DFT results

Formula, Space group, System, Method, Remark, Result, measured
Sc3In2Te6, C2/m, "Bi substituting for In, 1 in 6", DFT-r2SCAN, -, density of states N(E) averaged over approximately E_F ± 0.4 eV 0.140 states/eV per atom, -
chalcopyrite zinc tin diphosphide, I-42d, "W_Sn, substitution level 1/8", DFT-HSE06, -, computed largest eigenvalue gap in the neighborhood of the Fermi level 0.987 eV; computed E_LUMO − E_HOMO 0.987 eV; net μ_spin per cell 2 μB; largest local spin magnetic moment μ_spin 1.302 μB, undoped ZnSnP2 (I-42d): band gap 1.66 eV
Ba2LaTaO6, R-3, "Lu substituting for Ba, 1 in 8", DFT-HSE06, doubtful: it includes the strain energy of another functional's geometry, substitution energy E_sub 1.79 eV, -
BaTiS4, C2/c, -, DFT-HSE06, doubtful: it includes the strain energy of another functional's geometry, ΔE_f -1.47 eV atom⁻¹, -
W3S4Te2, Cm, -, HSE06+D3(BJ), -, computed largest eigenvalue gap in the neighborhood of the Fermi level 1.079 eV; computed E_LUMO − E_HOMO 1.079 eV, -
Ca2Cu3, P-3m1, -, vdW-DF-cx, -, computed energy band gap 0.00 eV, -
CrAlF6, P-31c, "neutral Cr vacancy, 48-atom cell", optB88-vdW, -, net μ_spin per cell 12 μB; largest local spin magnetic moment μ_spin 2.481 μB, -
stannite-type Cu2HgGeTe4(100) slab, -, film 9.2 angstroms in thickness, HSEsol+SOC, -, computed energy band gap 0.38 eV, -
BaSnNb2O8, C2/m, -, DFT-HSE06, -, computed energy band gap 5.91 eV, -
PtCu2Al(010) slab, C2/m, film 8.3 angstroms in thickness, DFT-HSE06, doubtful: it includes the strain energy of another functional's geometry, surface energy σ 1.83 J/m2, -
ordered Mg0.75Zn0.25O, C2/m, "Li_Mg (site 3 of 3), substitution level 1/12", DFT-PBEsol, -, net μ_spin per cell 0.904 μB; largest local spin magnetic moment μ_spin 0.150 μB, -
Sn2GeSi5, P3m1, "neutral Si interstitial, 64-atom cell, from the pure elements", PET-MAD-S 1.6 (machine-learned potential), -, formation energy E_f 2.90 eV, -